Computed values

formula & space group & case & method & remark & result \\
\hline
ordered Hf0.5Zr0.5N & P-3m1 & - & SevenNet-0 (machine-learned potential) & without LO-TO splitting & highest-frequency Γ mode without LO–TO splitting 622 cm-1 \\
TaWN & P3m1 & - & PET-OMAD-S (machine-learned potential) & - & modulus of rigidity (Hill average) 90.60 GPa; Young's modulus (Voigt–Reuss–Hill average) 247.2 GPa; C11 410.1 GPa; C12 207.8 GPa; C13 269.4 GPa; C33 438.8 GPa \\
WNbSe4 & P-3m1 & - & PBE & - & calculated band-gap energy 0.00 eV \\
AgPtMg2 & P4/mmm & sheared by +3.6% between the [100] and [001] axes & PBEsol & doubtful & elastic strain energy 4.873 meV per atom \\
CuAuCsCl3 & Ama2 & uniaxial strain ε = +1.6% along [100] & PET-MAD-S 1.6 (machine-learned potential) & - & atomic volume 29.0 A^3/atom \\
InGaS2 & P-6m2 & +1% biaxial strain in the (0001) plane & PBE+D3(BJ) & - & hole effective mass (harmonic mean over directions) 0.320 mₑ; elastic strain energy 1.348 meV per atom; mean in-plane normal stress in the tension-positive convention 1.049 GPa \\
Be2CdN2 & P-3m1 & - & rSCAN & - & calculated band-gap energy 1.59 eV \\
KLaCrO3 & C2 & +2.4% biaxial strain in the (001) plane, other dimensions held & PBEsol & - & largest on-site spin moment 2.533 Bohr magnetons; elastic strain energy 11.54 meV per atom; mean in-plane normal stress in the tension-positive convention 4.985 GPa \\
Mn2ZnS3 & C2/c & - & PET-OMat-S (machine-learned potential) & not the ground state & modulus of rigidity (Hill average) 38.84 GPa; Young's modulus (Voigt–Reuss–Hill average) 96.46 GPa; ω_max(Γ) of the simulation cell 261.2 cm-1; energy relative to the Immm ordering -0.373 meV per atom; Poisson's ratio (Voigt–Reuss–Hill average) 0.242; aggregate compressional wave velocity V_P 5.106 km s⁻¹ \\
ordered Cd0.5Zn0.5Te & R3m & sheared by +3.38% between the [1-100] and [11-20] axes & GLLB-SC & - & CBM effective mass 0.09 mₑ \\
Li2NbOF5 & P31 & - & PBE & - & CBM effective mass 8.89 mₑ \\
MoVS4 & P-6m2 & - & PBE+D3(BJ) & - & atomic volume 16.9 A^3/atom \\